First-principles data

| formula | system | theory | remark | result |
|---|---|---|---|---|
| amorphous indium gallium zinc oxide with an atomic ratio of In:Ga:Zn = 10:1:1 | In atom (neighbours O at 2.03, 2.08, 2.10 and 2.12 Å; nearest metal In at 3.22 Å; 2.25 Å from the defect) at an O vacancy (charge +2; the missing O was bonded to 4 In; nearest metals In at 2.2 Å, In at 2.4 Å, In at 2.7 Å, In at 2.8 Å and In at 3.5 Å) | LAK on r2SCAN geometries | such values missed their lab check, which had only other elements; a learned potential made the glass | QCC C_Q for In-115 413 MHz; quadrupole asymmetry parameter η 0.74 |
| amorphous indium gallium zinc oxide with an atomic ratio of In:Ga:Zn = 1:2:1 | In atom (bonded to 5 O and 1 H; to 6 O without the defect; 1.86 Å from the defect) at an O vacancy holding two H (charge 0; as two H on metals; the missing O was bonded to 2 In, 1 Ga and 1 Zn; nearest metals Zn at 2.1 Å, In at 2.2 Å, Ga at 2.3 Å, In at 2.4 Å and In at 3.3 Å) | r2SCAN meta-GGA | such values missed their lab check, which had only other elements; a learned potential made the glass | QCC C_Q for In-115 348 MHz; quadrupole asymmetry parameter η 0.16 |
| amorphous indium-zinc oxide (1:1 In:Zn) | In atom (bonded to 5 O; 3.12 Å from the defect) at interstitial H (charge +1; as a hydroxyl; nearest metals Zn at 2.3 Å, Zn at 2.3 Å, Zn at 2.6 Å, In at 2.6 Å and In at 2.8 Å) | LAK on r2SCAN geometries | such values missed their lab check, which had only other elements; a learned potential made the glass | QCC C_Q for In-115 280 MHz |
| amorphous In-Ga-Zn oxide (In:Ga:Zn = 2:1:1) | In atom (bonded to 5 O; to 6 O without the defect; 2.35 Å from the defect) at an O vacancy (charge 0; the missing O was bonded to 2 In, 1 Ga and 1 Zn; nearest metals Ga at 2.2 Å, Zn at 2.2 Å, In at 2.3 Å, In at 2.6 Å and In at 3.0 Å) | r2SCAN meta-GGA | such values missed their lab check, which had only other elements; a learned potential made the glass; includes a lasting rearrangement of the glass | QCC C_Q for In-115 163 MHz; quadrupole asymmetry parameter η 0.79 |
| amorphous indium gallium zinc oxide with an atomic ratio of In:Ga:Zn = 3:2:1 | In atom (with a share of the trapped electrons; neighbours O at 2.12, 2.20, 2.21 and 2.34 Å; nearest metal Ga at 2.69 Å; 4.77 Å from the defect) at interstitial H (charge -1; as a hydroxyl; nearest metals Ga at 2.3 Å, In at 2.5 Å, Ga at 2.5 Å, In at 2.6 Å and In at 2.9 Å) | HSE06 on r2SCAN geometries | such values missed their lab check, which had only other elements; a learned potential made the glass; metals trap two of the electrons, and in HSE06 such forms are almost never as stable as charge +1; includes a lasting rearrangement of the glass; the sign means little, as η is near 1 | QCC C_Q for In-115 206 MHz; quadrupole asymmetry parameter η 0.91 |
| amorphous In-Ga-Zn oxide (In:Ga:Zn = 1:4:1) | In atom (bonded to 5 O; to 6 O without the defect; 2.60 Å from the defect) at an O vacancy (charge +2; the missing O was bonded to 1 In and 2 Ga; nearest metals Ga at 2.6 Å, In at 2.6 Å, Ga at 2.8 Å, Ga at 3.0 Å and Ga at 3.2 Å) | LAK on r2SCAN geometries | such values missed their lab check, which had only other elements; a learned potential made the glass; the sign means little, as η is near 1 | QCC C_Q for In-115 247 MHz |
| amorphous In-Ga-Zn oxide (In:Ga:Zn = 2:1:2) | In atom (bonded to 5 O at 2.07 to 2.24 Å), defect-free, quenched sample 6 | r2SCAN meta-GGA | such values missed their lab check, which had only other elements; a learned potential made the glass | QCC C_Q for In-115 254 MHz; quadrupole asymmetry parameter η 0.55 |
| amorphous indium-zinc oxide (1:2 In:Zn) | In atom (bonded to 5 O; 3.59 Å from the defect) at an O vacancy holding two H (charge 0; as two H on metals; the missing O was bonded to 1 In and 3 Zn; nearest metals Zn at 1.9 Å, Zn at 2.0 Å, In at 2.1 Å, Zn at 2.7 Å and Zn at 2.9 Å) | HSE06 on r2SCAN geometries | such values missed their lab check, which had only other elements; a learned potential made the glass | QCC C_Q for In-115 207 MHz |
| amorphous indium gallium zinc oxide with an atomic ratio of In:Ga:Zn = 4:1:1 | In atom (bonded to 6 O; 2.76 Å from the defect) at interstitial H (charge -1; as H on metal; nearest metals Ga at 1.6 Å, In at 2.8 Å, In at 3.1 Å, In at 3.3 Å and Ga at 3.3 Å) | LAK on r2SCAN geometries | such values missed their lab check, which had only other elements; a learned potential made the glass; usually not the lowest form at this charge | QCC C_Q for In-115 168 MHz |
| amorphous indium-gallium oxide (3:1 In:Ga) | In atom (bonded to 6 O; 3.92 Å from the defect) at an O vacancy (charge +2; the missing O was bonded to 4 In; nearest metals In at 2.5 Å, In at 2.6 Å, In at 2.7 Å, In at 2.8 Å and Ga at 2.9 Å) | r2SCAN meta-GGA | such values missed their lab check, which had only other elements; a learned potential made the glass | QCC C_Q for In-115 159 MHz; quadrupole asymmetry parameter η 0.76 |
| amorphous indium-gallium oxide (1:1 In:Ga) | In atom (bonded to 6 O and 1 H; to 6 O without the defect; 2.02 Å from the defect) at interstitial H (charge -1; as H on metal; nearest metals Ga at 1.5 Å, In at 2.0 Å, In at 2.8 Å, Ga at 3.1 Å and In at 3.5 Å) | r2SCAN meta-GGA | such values missed their lab check, which had only other elements; a learned potential made the glass; usually not the lowest form at this charge | QCC C_Q for In-115 195 MHz; quadrupole asymmetry parameter η 0.84 |
| amorphous In-Ga oxide (In:Ga = 2:1) | In atom (bonded to 5 O; to 6 O without the defect; 3.96 Å from the defect) at an O vacancy holding one H (charge -1; as H on metal; the missing O was bonded to 2 In and 1 Ga; nearest metals In at 1.6 Å, Ga at 1.8 Å, In at 2.2 Å, In at 3.5 Å and In at 3.5 Å) | LAK on r2SCAN geometries | such values missed their lab check, which had only other elements; a learned potential made the glass; it may ionize in a larger cell; metals trap two of the electrons, and in HSE06 such forms are almost never as stable as charge +1 | QCC C_Q for In-115 271 MHz |
| amorphous In-Zn oxide (In:Zn = 1:3) | In atom (with a share of the trapped electrons; neighbours O at 2.20, 2.25, 2.26, 2.27 and 2.38 Å; nearest metal Zn at 2.72 Å; 2.13 Å from the defect) at an O vacancy with one H 3.5 Å away (charge -1; as H on metal; the missing O was bonded to 1 In and 3 Zn; the metals nearest to the vacant site are Zn at 1.5 Å, Zn at 2.0 Å, Zn at 2.1 Å, In at 2.1 Å and In at 3.5 Å) | LAK on r2SCAN geometries | such values missed their lab check, which had only other elements; a learned potential made the glass; it may ionize in a larger cell; metals trap two of the electrons, and in HSE06 such forms are almost never as stable as charge +1; the sign means little, as η is near 1 | QCC C_Q for In-115 169 MHz; quadrupole asymmetry parameter η 0.97 |
| amorphous indium gallium zinc oxide with an atomic ratio of In:Ga:Zn = 2:1:3 | In atom (bonded to 5 O; to 6 O without the defect; 3.57 Å from the defect) at an O vacancy holding one H (charge -1; as H on metal; the missing O was bonded to 2 In and 1 Ga; nearest metals In at 1.9 Å, Ga at 1.9 Å, In at 2.4 Å, Zn at 2.6 Å and Zn at 3.3 Å) | r2SCAN meta-GGA | such values missed their lab check, which had only other elements; a learned potential made the glass; it may ionize in a larger cell; metals trap two of the electrons, and in HSE06 such forms are almost never as stable as charge +1 | QCC C_Q for In-115 164 MHz; quadrupole asymmetry parameter η 0.57 |
| amorphous indium gallium zinc oxide with an atomic ratio of In:Ga:Zn = 3:1:1 | In atom (bonded to 4 O; 3.07 Å from the defect) at an O vacancy with one H 3.6 Å away (charge -1; as H on metal; the missing O was bonded to 3 In; the metals nearest to the vacant site are Ga at 1.7 Å, In at 1.7 Å, In at 2.3 Å, In at 3.1 Å and In at 3.1 Å) | r2SCAN meta-GGA | such values missed their lab check, which had only other elements; a learned potential made the glass; it may ionize in a larger cell; metals trap two of the electrons, and in HSE06 such forms are almost never as stable as charge +1 | QCC C_Q for In-115 261 MHz; quadrupole asymmetry parameter η 0.43 |
| amorphous indium-zinc oxide (1:5 In:Zn) | In atom (bonded to 5 O and 1 H; to 6 O without the defect; 2.38 Å from the defect) at an O vacancy holding two H (charge +2; as one H on metal and a hydroxyl; the missing O was bonded to 2 In and 2 Zn; nearest metals Zn at 1.8 Å, In at 2.4 Å, In at 2.4 Å, Zn at 2.8 Å and Zn at 3.6 Å) | r2SCAN meta-GGA | such values missed their lab check, which had only other elements; a learned potential made the glass | QCC C_Q for In-115 231 MHz; quadrupole asymmetry parameter η 0.73 |